We ran PBEsol on Au at the Σ5 (001) twist grain boundary in fcc Cu (one solute atom per 0.64 nm²) (remark: the same calculation in r2SCAN missed its lab check) and found that its minimum segregation energy over all sites, relative to a substitutional site in bulk Cu (negative if bound) is -0.53 eV.